Simulation summary

Within r2SCAN+rVV10, Au2SnTe3 in P-3m1 is found to have an Au 5d PDOS at EF (states/eV/Au atom) of 0.14, a Sn 5s PDOS at EF (states/eV/Sn atom) of 0.074, a Sn 5p PDOS at EF (states/eV/Sn atom) of 0.35, a Te 5s PDOS at EF (states/eV/Te atom) of 0.023 and a Te 5p PDOS at EF (states/eV/Te atom) of 0.45.

Within r²SCAN, Sc2 Sn1 Y1 in P4/mmm is found to have an Y 4d PDOS at EF (states/eV/Y atom) of 0.67, a Sc 3d PDOS at EF (states/eV/Sc atom) of 0.72, a Sn 5s PDOS at EF (states/eV/Sn atom) of 0.005 and a Sn 5p PDOS at EF (states/eV/Sn atom) of 0.17.

Within r²SCAN, Ir7 V1 in Fm-3m is found to have a V 3d PDOS at EF (states/eV/V atom) of 1.00 and an Ir 5d PDOS at EF (states/eV/Ir atom) of 0.56.

Within r²SCAN, Ir1 Mn2 Ni9 in P4/mmm is found to have a Mn 3d PDOS at EF (states/eV/Mn atom) of 0.13, a Ni 3d PDOS at EF (states/eV/Ni atom) of 0.62 and an Ir 5d PDOS at EF (states/eV/Ir atom) of 0.88.

Bi11Sb in Cm was studied in r2SCAN+rVV10, where its Bi 6s PDOS at EF (states/eV/Bi atom) equals 0.008, its Bi 6p PDOS at EF (states/eV/Bi atom) equals 0.048, its Sb 5s PDOS at EF (states/eV/Sb atom) equals 0.009 and its Sb 5p PDOS at EF (states/eV/Sb atom) equals 0.047.

Within r²SCAN, Al1 Co1 Cu1 Nb1 in F-43m is found to have a Nb 4d PDOS at EF (states/eV/Nb atom) of 0.12, a Co 3d PDOS at EF (states/eV/Co atom) of 0.21, a Cu 3d PDOS at EF (states/eV/Cu atom) of 0.033 and an Al 3p PDOS at EF (states/eV/Al atom) of 0.040.

As3 Au5 in Amm2 was studied in r²SCAN, where its Au 5d PDOS at EF (states/eV/Au atom) equals 0.10, its As 4s PDOS at EF (states/eV/As atom) equals 0.031 and its As 4p PDOS at EF (states/eV/As atom) equals 0.33.

Au2 Ca8 Pd1 in C2/m was studied in r²SCAN, where its Ca 3d PDOS at EF (states/eV/Ca atom) equals 0.71, its Pd 4d PDOS at EF (states/eV/Pd atom) equals 0.082 and its Au 5d PDOS at EF (states/eV/Au atom) equals 0.047.

Within r2SCAN+rVV10, Cs2 S1 Sb2 Sc2 in I4/mmm is found to have a Sc 3d PDOS at EF (states/eV/Sc atom) of 0.10, a Sb 5s PDOS at EF (states/eV/Sb atom) of 0.009, a Sb 5p PDOS at EF (states/eV/Sb atom) of 0.71 and a S 3p PDOS at EF (states/eV/S atom) of 0.082.

Pd1 Rh4 Y5 in P4/mmm was studied in r²SCAN, where its Y 4d PDOS at EF (states/eV/Y atom) equals 0.39, its Rh 4d PDOS at EF (states/eV/Rh atom) equals 0.40 and its Pd 4d PDOS at EF (states/eV/Pd atom) equals 0.19.

Ag6 Mg1 Y2 in C2/m was studied in r²SCAN, where its Y 4d PDOS at EF (states/eV/Y atom) equals 1.09 and its Ag 4d PDOS at EF (states/eV/Ag atom) equals 0.041.

Ag2 Au8 Sn1 in C2/m was studied in r²SCAN, where its Ag 4d PDOS at EF (states/eV/Ag atom) equals 0.047, its Au 5d PDOS at EF (states/eV/Au atom) equals 0.077, its Sn 5s PDOS at EF (states/eV/Sn atom) equals 0.093 and its Sn 5p PDOS at EF (states/eV/Sn atom) equals 0.52.